DFT results

Task: estimate the PBE result for orthorhombic AlSrLi₃S₄ in I222.
Answer: ρ 2.40 g/cc, energy relative to the most stable decomposition products 76 meV per atom and atomization energy per atom 3.89 eV per atom

Q: What does r2SCAN+rVV10 give for trigonal Na₂B₃N₃S in P321?
A: The ρ is 2.00 g/cc, the energy relative to the most stable decomposition products is 75 meV per atom and the atomization energy per atom is 5.58 eV per atom.

Q: What does vdW-DF-cx give for tetragonal BiTlOF₂ in P4/nmm?
A: The ρ is 8.64 g/cc and the energy relative to the most stable decomposition products is 26 meV per atom.

Task: estimate the r2SCAN result for scheelite-type potassium pertechnetate in I4₁/a.
Answer: ρ 3.31 g/cc, energy relative to the most stable decomposition products -158 meV per atom and atomization energy per atom 4.92 eV per atom

Task: estimate the r2SCAN+rVV10 result for cubic MgBa₂SeO₆ in Fm3̄m.
Answer: ρ 6.29 g/cc, energy relative to the most stable decomposition products 15 meV per atom and atomization energy per atom 4.93 eV per atom

Q: What does r2SCAN give for Cs2Pt3Tl5 in R-3m (no spin)?
A: The ρ is 7.58 g/cc, the atomization energy per atom is 3.12 eV per atom and the density of states at the Fermi level is 0.282 per eV per atom.

Q: What does r2SCAN+rVV10 give for SbO(PO4) in C2/c?
A: The ρ is 4.49 g/cc, the energy relative to the most stable decomposition products is -105 meV per atom and the atomization energy per atom is 4.93 eV per atom.

Task: estimate the rev-vdW-DF2 result for orthorhombic YSBr in Pmmn.
Answer: ρ 3.80 g/cc
As measured, it has a density of 3.79 g/cm³ (FeOCl type, X-ray density).

Task: estimate the r2SCAN+rVV10 result for Cs2HgO2 in I4/mmm.
Answer: ρ 6.04 g/cc, energy relative to the most stable decomposition products -221 meV per atom and atomization energy per atom 2.80 eV per atom

Task: estimate the r2SCAN result for orthorhombic ZnNbB in Cmcm.
Answer: ρ 7.42 g/cc, energy relative to the most stable decomposition products 148 meV per atom, atomization energy per atom 5.12 eV per atom and density of states at the Fermi level 0.48 per eV per atom

Q: What does r2SCAN give for trigonal Ta₂NaN₃ in P3̄m1?
A: The ρ is 10.29 g/cc, the energy relative to the most stable decomposition products is 96 meV per atom, the atomization energy per atom is 6.33 eV per atom and the density of states at the Fermi level is 0.15 per eV per atom.

Q: What does r2SCAN+D4 give for trigonal TiTeSe in P3m1?
A: The ρ is 5.49 g/cc and the density of states at the Fermi level is 0.34 per eV per atom.
When TiTeSe (CdI2 type, P-3m1) is measured, the density is 5.79 g/cm³ (X-ray diffraction).

Task: estimate the r2SCAN result for orthorhombic silver selenate in Fddd.
Answer: ρ 5.77 g/cc, energy relative to the most stable decomposition products -52 meV per atom and atomization energy per atom 3.32 eV per atom

Task: estimate the r2SCAN result for hexagonal ZnPt₂Si in P6₃/mmc.
Answer: ρ 13.05 g/cc, atomization energy per atom 4.95 eV per atom and density of states at the Fermi level 0.228 per eV per atom

Task: estimate the r2SCAN result for orthorhombic Cu₁₀La₂H in Amm2 (spin-restricted).
Answer: ρ 8.03 g/cc, atomization energy per atom 3.92 eV per atom and density of states at the Fermi level 0.494 per eV per atom

Task: estimate the r2SCAN+rVV10 result for tetragonal ZrPrGe in I4/mmm.
Answer: ρ 6.77 g/cc, energy relative to the most stable decomposition products 22 meV per atom and density of states at the Fermi level 0.63 per eV per atom